Computed values

Within r²SCAN+rVV10, the reaction RuCp2 → C10H9Ru* + H* (by C-H scission; RuCp2 = bis(cyclopentadienyl)ruthenium) on H-terminated Ru(0001) with one H atom in every fcc hollow (1.01 nm² periodic slab model) (remark: this method missed its lab check on barriers) is found to have an activation barrier (from the adsorbed state) of 1.44 eV and a transition-state energy (relative to the separated reactants) of 0.81 eV. The reaction Co(CO)3(NO) → O* + C3CoNO3* on clean Co(0001) surface (0.84 nm² periodic slab model) was studied in r²SCAN+rVV10 (remark: this method missed its lab check on barriers), where its activation barrier (from the adsorbed state) equals 0.42 eV and its transition-state energy (relative to the separated reactants) equals -2.26 eV. Within ωB97M-V//r²SCAN+rVV10, the reaction RuCp2 → Ru(C5H5)* + C5H5* (RuCp2 = bis(cyclopentadienyl)ruthenium) on OH-terminated monoclinic HfO2(-111) (2.3 terminal and 2.3 bridging OH nm⁻²) (1.31 nm² periodic slab model) (remark: r2SCAN+rVV10 missed its lab check on barriers; the adsorbed and transition states count from slightly different forms of the surface) is found to have an activation barrier (from the adsorbed state) of 2.16 eV. The reaction Ru(acac)2(CO)2 → RuC12H14O6* (in which the surface's Si-N bond parts; Ru(acac)2(CO)2 = bis(acetylacetonato)dicarbonylruthenium) on amorphous Si3N4 surface with 4.3 NH2 nm⁻² and 4.3 NH nm⁻² (2.33 nm² periodic slab model) was studied in ωB97M-V//r²SCAN+rVV10 (remark: r2SCAN+rVV10 missed its lab check on barriers; its edge-sharing tetrahedra may be unusually reactive; one patch of a glass that a learned potential made; the slab has a lower form), where its activation barrier (from the adsorbed state) equals 1.38 eV and its transition-state energy (relative to the separated reactants) equals 0.20 eV. The reaction [C6H6N]* + MoCl5 → Cl* + [C6H6N]MoCl4 at a full inhibitor layer of aniline (bound by aniline + OH* → C6H6N* + H2O; 3.3 per nm²), less one molecule per cell, on hydroxylated hexagonal La2O3(0001), with 10.0 OH per nm² (1.20 nm² cell) was studied in HSE06-D3(BJ)//r²SCAN+rVV10 (remark: not checked against measurements; its electronic state is in doubt; the adsorbed precursor is ionized, so this holds only at about one per cell; the slab has a lower form; the surface has many forms, and lower ones may exist), where its activation barrier (from the adsorbed state) equals 0.29 eV. Within r²SCAN+rVV10, the reaction RuO4 → RuO3* + O* on bare Cu(100) (1.01 nm² cell) (remark: this method missed its lab check on barriers; a higher saddle may lie on the way; the path was followed in a higher electronic state) is found to have an activation barrier (from the adsorbed state) of 0.22 eV and a transition-state energy (relative to the separated reactants) of -3.45 eV. The reaction MoOCl4 → MoOCl4(Cl)* (in which the surface's Si-Cl bond parts, with what it took from the surface in brackets) on Cl-covered α-cristobalite SiO2(101) (Cl coverage 4.9 nm⁻²) (1.63 nm² periodic slab model) was studied in optB88-vdW//r²SCAN+rVV10 (remark: r2SCAN+rVV10 missed its lab check on barriers), where its activation barrier (from the adsorbed state) equals 1.35 eV and its transition-state energy (relative to the separated reactants) equals 0.75 eV. Within r²SCAN+rVV10, the reaction Ge-H* + RuO4 → Ge-(RuO4·H)* on H-terminated Si0.5Ge0.5(100)-(2×1) (one H per dimer atom) (1.22 nm² periodic slab model) (remark: this method missed its lab check on barriers; a lower, reacted state exists; one random arrangement of the alloy) is found to have an activation barrier (from the adsorbed state) of 0.09 eV.